DFT results

GeS$_{2}$ (amorphous), reaction S-S + CH3OH → S-OCH3 + H-S of one molecule with one S-S bond, at one 2.06 Å bond picked for a low transition state, with the attacked S bonded to 1 S and 1 Ge, and the leaving S to 1 S and 1 Ge at an angle of 100° to the bond, at the transition state by r2SCAN+rVV10 (remark: a learned potential made the glass; other bonds change too; the highest of 2 saddles; a higher saddle may lie on the way) -> Bader effective charge of the S being attacked -0.30 e, AIM charge on the departing sulfur atom -0.24 e, net atomic charge of the molecule's O from Bader analysis -1.18 e, QTAIM charge of the transferred H atom 0.35 e